DFT results

When AgAu3O4 [P-1, #2] (P-1 chemical order, 57% hetero-pairs) is calculated with SOGGA, the mean density of states in a window of roughly ±0.4 eV centred on E_F is 0.374 states/eV per atom.